Calculated properties

r²SCAN+rVV10 shifted to the HSE06 gap predicts that C₁₀H₁₅CaNO₉P₂ (P1̄) has an onset of direct absorption at 1 per μm of 4.80 eV, a calculated onset above band gap of 0.19 eV, an onset of direct absorption at 10 per μm of 5.04 eV, a direct absorption at 589 nm of 0.00 per μm and an efficiency of an ideal solar cell 0.5 μm thick by direct absorption of 0.0 %.

r²SCAN+rVV10 predicts that Sr2Ca3LaTe6 (C2/m) has a states at the Fermi level per eV per atom of its element (Sr 4d) of 0.24, a states at the Fermi level per eV per atom of its element (Ca 3d) of 0.23, a states at the Fermi level per eV per atom of its element (La 5d) of 1.27, a states at the Fermi level per eV per atom of its element (La 4f) of 0.13, a states at the Fermi level per eV per atom of its element (Te 5s) of 0.001 and a states at the Fermi level per eV per atom of its element (Te 5p) of 0.032.

r²SCAN+rVV10 gives Sr₄PS₂Cl (I4/mmm) a distance to the next valence band of 0.00 eV.

DFT-r2SCAN gives Ra₂CuO₃ (Immm) a sizes of spin moments (with spin-orbit coupling, Cu) of 0.40 μB.

DFT-r2SCAN predicts that TiZn₆Al (Cmmm) has an interband ε2 (0.5 eV) of 43, an interband ε2 (0.75 eV) of 51, an interband ε2 (1 eV) of 47, an interband ε2 (1.25 eV) of 40, an interband ε2 (1.5 eV) of 42 and an interband ε2 (2 eV) of 35.

r²SCAN shifted to the HSE06 gap predicts that Ca₂Cu₂ThS₅ (C2/m) has a refractive index at 589 nm (at 47° from a) of 2.70, a refractive index at 589 nm (along b) of 2.79 and a refractive index at 589 nm (at 25° from c) of 2.86.

DFT-r2SCAN gives Ca₃Zn₂Al₇ (R3̄m) a nearest neighbours (Zn–Al) of 2.63 Å, a nearest neighbours (Al–Al) of 2.75 Å, a nearest neighbours (Ca–Al) of 3.23 Å and a nearest neighbours (Ca–Zn) of 3.24 Å.

DFT-r2SCAN predicts that Ni₈Pt₃Ga (Cm) has a volume of 12.2 Å³ per atom.

r²SCAN+rVV10 gives Co₂PtSe₆ (C2/m) a resistivity times mean free path along worst axis of 77.4 ×10⁻¹⁶ Ω m².

DFT-r2SCAN predicts that Os₃Be₁₇ (Im3̄) has an electrons per atom (filled shells, Os 5d) of 6.9 and a band centre from the Fermi level (filled shells, Os 5d) of -2.96 eV.

r²SCAN+rVV10 predicts that C8H24F6N2Tc (R-3) has an energy above hull of 89 meV/atom, a cohesive energy of 4.04 eV/atom and a density of 1.71 g/cm³.

DFT-r2SCAN predicts that ZrNb2Al5 (I4/mmm) has an absorption of a small sphere in water (400 to 700 nm) of 11 μm²/μm³ and an absorption of a small sphere in water (700 to 1350 nm) of 5.2 μm²/μm³.